## BiNbLi2O6 (space group #148), neutral vacancy on the Nb sublattice (VNb), 40-atom simulation cell
PBEsol results
total spin magnetic moment of the cell: 5.001 Bohr magnetons
largest local magnetic moment (spin contribution): 0.596 Bohr magnetons

## MoSeTe, neutral Se antisite on the Mo site (SeMo) in a sheet, 36-atom simulation cell
PBE results
remark: doubtful
total spin magnetic moment of the cell: 0.500 Bohr magnetons
largest local magnetic moment (spin contribution): 0.033 Bohr magnetons

## Hf2SnSiO8 (space group I-4m2), neutral Sn vacancy, 48-atom cell
WC results
total spin magnetic moment of the cell: 4 Bohr magnetons
largest local magnetic moment (spin contribution): 0.701 Bohr magnetons

## ordered Mg0.5Cd0.25Zn0.25O (space group #8), neutral vacancy on the Zn sublattice (VZn), 32-atom simulation cell
r2SCAN results
total spin magnetic moment of the cell: 2 Bohr magnetons
largest local magnetic moment (spin contribution): 0.451 Bohr magnetons

## matlockite-type BaFCl (space group #129), neutral H interstitial (H_i), 24-atom simulation cell
PBE+D3(BJ) results
total spin magnetic moment of the cell: 1 Bohr magnetons
largest local magnetic moment (spin contribution): 0.847 Bohr magnetons

## InGaAlP3 (space group P3m1), neutral Al vacancy (site 2 of 2), 36-atom cell
PBEsol results
remark: doubtful: the moment doesn't fit the electron count, so bands are partly filled on this k-mesh
total spin magnetic moment of the cell: 1.375 Bohr magnetons
largest local magnetic moment (spin contribution): 0.148 Bohr magnetons

## ordered Ga0.8Al0.2Sb (space group #8), neutral H interstitial (H_i), 30-atom simulation cell
PBE results
remark: doubtful
total spin magnetic moment of the cell: 0.356 Bohr magnetons
largest local magnetic moment (spin contribution): 0.049 Bohr magnetons

## HT-CoLiO2, Cl atom occupying an O lattice site (ClO), 1 out of 14
PBE results
total spin magnetic moment of the cell: 1 Bohr magnetons
largest local magnetic moment (spin contribution): 0.276 Bohr magnetons

## ordered Sc0.25Ga0.25Al0.5N (space group #6), neutral vacancy on the N sublattice (VN) (next to 1 Al, 1 Ga and 2 Sc), biaxial ε∥ = +3% in (010) ∥ {11-20}_hex of the parent lattice, cell size 32 atoms
PBEsol results
total spin magnetic moment of the cell: 1 Bohr magnetons
largest local magnetic moment (spin contribution): 0.086 Bohr magnetons

## Sn3PbO8 (space group #65), neutral vacancy on the Sn sublattice (VSn) (site 1 of 2), 24-atom simulation cell
PBE+D3 results
total spin magnetic moment of the cell: 4 Bohr magnetons
largest local magnetic moment (spin contribution): 0.592 Bohr magnetons

## TiSrO3 (space group #160), Bi atom occupying a Ti lattice site (BiTi), 1 out of 7
BLYP results
total spin magnetic moment of the cell: 1 Bohr magnetons
largest local magnetic moment (spin contribution): 0.189 Bohr magnetons

## Hf3SSe5 (space group P3m1), Br substituting for Se (site 1 of 5), 1 in 20
r2SCAN+D3(BJ) results
remark: doubtful
total spin magnetic moment of the cell: 0.278 Bohr magnetons
largest local magnetic moment (spin contribution): 0.034 Bohr magnetons